{"formula": "OH-terminated α-quartz SiO2(0001) (geminal silanols, 9.7 OH/nm²)", "case": "etch step (*O)SiCl3 + HF(g) → *OH + SiCl3F(g) (HF breaking the last Si-O back bond; once the site has reacted with 1 HCl), lateral cell size: 1.44 nm²", "xc": "r²SCAN+rVV10", "Si-F distance at the transition state (a bond that the reaction forms) [Å]": 1.89, "O-H distance at the transition state (a bond that the reaction forms) [Å]": 1.27, "F-H distance at the transition state (a bond that the reaction breaks) [Å]": 1.13, "Si-O distance at the transition state (a bond that the reaction breaks) [Å]": 1.75, "lower bound on the transition state's imaginary frequency [cm-1]": 789}
{"formula": "Si0.5Ge0.5(100) with Si–OH and Ge–H on every dimer, alternating between the two sides of the row", "case": "etch step (*Ge)2(*GeH)Si(OH) + HF(g) + H2O(g) → (*Ge)2(*GeH)SiF + H2O(g) + H2O(g) (HF replacing OH, with H2O as the proton's relay), central Si with r(Si–O) = 1.66 Å and r(Si–Ge) = 2.39, 2.39, 2.46 Å before reaction, scissile bond 1.66 Å, A_cell = 1.22 nm²", "xc": "r²SCAN+rVV10", "remark": "one random arrangement of the alloy; the saddle covers only part of the step", "Si-F distance at the transition state (a bond that the reaction forms) [Å]": 1.73, "O-H distance at the transition state (a bond that the reaction forms, shorter of two) [Å]": 0.99, "O-H distance at the transition state (a bond that the reaction forms, longer of two) [Å]": 1.45, "F-H distance at the transition state (a bond that the reaction breaks) [Å]": 1.78, "O-H distance at the transition state (a bond that the reaction breaks) [Å]": 1.08, "Si-O distance at the transition state (a bond that the reaction breaks) [Å]": 1.75}
{"formula": "H/Si(111) at a coverage of one H on every top-layer Si atom", "case": "etch step (*Si)3Si• + CH2F2(g) → (*Si)3SiF + CH2F(g) (the dangling bond taking F from CH2F2), lateral cell size: 1.15 nm²", "xc": "r²SCAN+rVV10", "Si-F distance at the transition state (a bond that the reaction forms) [Å]": 2.02, "F-C distance at the transition state (a bond that the reaction breaks) [Å]": 1.70, "lower bound on the transition state's imaginary frequency [cm-1]": 718}